Computed values

Compound & Space group & System & Theory & Remark & Conduction-band effective mass [mₑ] & observed \\
\hline
La2LuScO6 & No. 6 & - & DFT-PBEsol & - & 0.64 & - \\
ordered Ba0.25Sr0.75SiN2 & No. 8 & +3% (001) biaxial strain, out-of-plane dimension fixed & DFT-PBEsol & - & 0.38 & - \\
Li2BiNbO6 & No. 148 & - & DFT-PBEsol & - & 0.69 & - \\
ZnSn3O4 & No. 99 & - & DFT (LDA) & - & 0.56 & - \\
β-quartz SiO2 & - & -0.75% (10-10) biaxial strain & DFT-PBEsol & - & 0.53 & SiO2 (amorphous): electron mass 0.5 m_e (film, tunnelling effective mass, thermally grown thin oxide, Fowler-Nordheim tunnelling) \\
GaVC2 & No. 186 & - & DFT-PBE & doubtful & 1.41 & - \\
ordered Ga0.5Al0.5BN2 & No. 1 & ordered P1 structure with 58% unlike-atom pairs & DFT-PBEsol & - & 0.56 & - \\
Ba3HfSn2O9 & No. 123 & uniaxially strained by -0.5% along [110] & DFT-PBEsol & - & 0.25 & - \\
ordered In0.125Al0.875N & No. 156 & in the GaAl7N8 lattice & LAK & - & 0.69 & - \\
NbF5 & I4/m & - & PBE+rVV10L & doubtful & 2.82 & - \\
MgZnHgTe3 & Imm2 & - & PBEsol+D3 & - & 0.07 & - \\
TiPtS2Se2 & No. 6 & - & r²SCAN+D3(BJ) & doubtful & 0.52 & - \\
CdP2 & I4122 & - & DFT-PBE & - & 0.30 & - \\
Ga3AlIn2N6 & No. 157 & - & DFT (LDA) & - & 0.15 & - \\
rock-salt LiCl & No. 225 & pressurized to 3 GPa & DFT-PBE & - & 0.43 & - \\
ordered Ge1.5Si1.5N4 & No. 5 & +4.5% (100) biaxial strain & DFT-PBEsol & - & 0.31 & - \\
YAlO3 & No. 74 & - & LAK & - & 0.81 & - \\
GaLuO3 & No. 148 & - & r²SCAN+D4 & - & 0.34 & - \\
2H-SiC & - & -0.8% (10-10) biaxial strain & GFN1-xTB (tight binding) & - & 0.54 & unstrained SiC (α, P63mc): electron mass 0.6 m_e (averaged effective mass) \\
ScTaO4 & No. 115 & - & r²SCAN+D3(BJ) & doubtful & 0.72 & - \\
cubic CaTiO3 & No. 221 & - & GLLB-SC & - & 0.72 & - \\
InS & - & two-dimensional (2D) nanosheet, uniaxial strain of +0.8% in the sheet plane, transverse to the shortest primitive vector & PBE+D2 & - & 0.24 & - \\
Ga6AlP2As5 & No. 160 & - & DFT (LDA) & - & 0.06 & - \\
ordered K0.5Na0.5ZnF3 & No. 225 & uniaxially strained by -1.5% along [001] & PW91 & - & 0.46 & - \\